Computed values

the reaction Mo((CH3)3CN)2Cl2(g) + 1/5 H2O(g) → Mo(s) + 2 CH3C(CH3)NH(g) + 3/5 CH3CCH(g) + 1/5 CO(g) + 2 HCl(g) / r2SCAN+rVV10//rev-vdW-DF2 (remark: this method missed its lab check, putting depositions too far uphill) / ΔE_elec of reaction: 4.62 eV / ΔG_rxn (200 °C, each gas at 1 bar): 1.53 eV / ΔG_rxn (300 °C, each gas at 1 bar): 0.96 eV / ΔG_rxn (400 °C, each gas at 1 bar): 0.39 eV
reaction Ru(acac)3(g) + 57/2 O3(g) → Ru(s) + 9 CO2(g) + 6 CO(g) + 57/2 O2(g) + 21/2 H2O(g), acac: acetylacetonate / RPBE//rev-vdW-DF2 (remark: this method missed its lab check, putting depositions too far uphill) / ΔE_elec of reaction: -94.95 eV / ΔG_rxn (200 °C, each gas at 1 bar): -112.41 eV / ΔG_rxn (300 °C, each gas at 1 bar): -116.03 eV / ΔG_rxn (400 °C, each gas at 1 bar): -119.57 eV
reaction 1/2 [Al(N(CH3)2)3]2(g) + IrCp(CO)2(g) → IrAl(s) + CpH(g) + 3 CH3NCH2(g) + 2 CO(g) + H2(g) / optB88-vdW//rev-vdW-DF2 (remark: this method missed its lab check, putting depositions too far uphill) / ΔE_elec of reaction: 4.75 eV / ΔG_rxn (200 °C, each gas at 1 bar): 0.10 eV / ΔG_rxn (300 °C, each gas at 1 bar): -0.74 eV / ΔG_rxn (400 °C, each gas at 1 bar): -1.58 eV
reaction 3 Mo(C6H6)2(g) + SiH3N(CH3)2(g) → Mo3Si(s) + 6 C6H6(g) + CH3NCH2(g) + 2 H2(g) / r2SCAN+rVV10//rev-vdW-DF2 (remark: this method missed its lab check, putting depositions too far uphill) / ΔE_elec of reaction: -4.35 eV / ΔG_rxn (200 °C, each gas at 1 bar): -8.02 eV / ΔG_rxn (300 °C, each gas at 1 bar): -8.73 eV / ΔG_rxn (400 °C, each gas at 1 bar): -9.45 eV
the reaction MoCl4(g) + 4 SiH3N(CH3)2(g) → MoSi2(s) + 4 HN(CH3)2(g) + 2 SiCl2(g) + 4 H2(g) / RPBE//rev-vdW-DF2 (remark: this method missed its lab check, putting depositions too far uphill) / ΔE_elec of reaction: -0.63 eV / ΔG_rxn (200 °C, each gas at 1 bar): -3.37 eV / ΔG_rxn (300 °C, each gas at 1 bar): -3.94 eV / ΔG_rxn (400 °C, each gas at 1 bar): -4.51 eV
reaction RhCp(CO)2(g) + 5 (CH3)2NNH2(g) → Rh(s) + 5 CH3NCH2(g) + 5 HCN(g) + 2 CO(g) + 15/2 H2(g) / RPBE//rev-vdW-DF2 (remark: this method missed its lab check, putting depositions too far uphill) / ΔE_elec of reaction: 7.88 eV / ΔG_rxn (200 °C, each gas at 1 bar): -3.84 eV / ΔG_rxn (300 °C, each gas at 1 bar): -5.80 eV / ΔG_rxn (400 °C, each gas at 1 bar): -7.77 eV
reaction 1/2 [Al(N(CH3)2)3]2(g) + CoCp(CO)2(g) + H2(g) → CoAl(s) + CH3CHCH2(g) + 3 CH3NCH2(g) + C2H4(g) + 2 CO(g) / r2SCAN+rVV10//rev-vdW-DF2 (remark: this method missed its lab check, putting depositions too far uphill) / ΔE_elec of reaction: 5.44 eV / ΔG_rxn (200 °C, each gas at 1 bar): 1.44 eV / ΔG_rxn (300 °C, each gas at 1 bar): 0.66 eV / ΔG_rxn (400 °C, each gas at 1 bar): -0.10 eV
the reaction IrCp(CO)2(g) + 5/8 N2H4(g) → Ir(s) + 3/4 CpH(g) + 5/4 HCN(g) + 2 CO(g) + 7/8 H2(g) / RPBE//rev-vdW-DF2 (remark: this method missed its lab check, putting depositions too far uphill) / ΔE_elec of reaction: 2.36 eV / ΔG_rxn (200 °C, each gas at 1 bar): -0.30 eV / ΔG_rxn (300 °C, each gas at 1 bar): -0.77 eV / ΔG_rxn (400 °C, each gas at 1 bar): -1.24 eV
reaction Ni(EtCp)2(g) + 2 SiH3N(CH3)2(g) → NiSi2(s) + 2 cyclo[C(CCH2)CHCHCHCH](g) + 2 CH3NCH2(g) + 7 H2(g) / rev-vdW-DF2 (remark: this method missed its lab check, putting depositions too far uphill) / ΔE_elec of reaction: 6.78 eV / ΔG_rxn (200 °C, each gas at 1 bar): 0.61 eV / ΔG_rxn (300 °C, each gas at 1 bar): -0.41 eV / ΔG_rxn (400 °C, each gas at 1 bar): -1.45 eV
reaction Ti(CH3)2Cp2(g) + 7/2 [AlI3]2(g) + 17/2 H2(g) → Al3Ti(s) + 2 AlCp(g) + 2 Al(CH3)I2(g) + 17 HI(g) / r2SCAN+rVV10//rev-vdW-DF2 (remark: this method missed its lab check, putting depositions too far uphill) / ΔE_elec of reaction: 22.17 eV / ΔG_rxn (200 °C, each gas at 1 bar): 15.28 eV / ΔG_rxn (300 °C, each gas at 1 bar): 14.01 eV / ΔG_rxn (400 °C, each gas at 1 bar): 12.76 eV
the reaction 2 Ni(iPr-dad)2(g) + SiHCl3(g) → Ni2Si(s) + 4 CH3CHCH2(g) + 4 CH3CN(g) + 4 C2H4(g) + 4 HCN(g) + 3 H2(g) + 3 HCl(g), iPr-dad: 1,4-diisopropyl-1,4-diazabutadiene / rev-vdW-DF2 (remark: this method missed its lab check, putting depositions too far uphill) / ΔE_elec of reaction: 16.30 eV / ΔG_rxn (200 °C, each gas at 1 bar): -0.77 eV / ΔG_rxn (300 °C, each gas at 1 bar): -3.88 eV / ΔG_rxn (400 °C, each gas at 1 bar): -6.97 eV
net deposition reaction W(CO)₆ (g) + 2 SiH₃CH₃ (g) -> WSi₂ (s) + 6 CO (g) + 2 H₂ (g) + 2 CH₄ (g) / RPBE//rev-vdW-DF2 (remark: this method missed its lab check, putting depositions too far uphill) / ΔE_elec of reaction: 2.84 eV / ΔG_rxn (200 °C, each gas at 1 bar): -1.73 eV / ΔG_rxn (300 °C, each gas at 1 bar): -2.62 eV / ΔG_rxn (400 °C, each gas at 1 bar): -3.50 eV